Calculated properties

Formula, Functional, Remark, Energy of reaction with all species adsorbed separately [eV]
reaction Ru(CH3CH)Cp(CO)2* → RuCp(CO)2* + CH3CH* on Ru(10-11), rev-vdW-DF2, this method puts whole depositions too far uphill, -0.66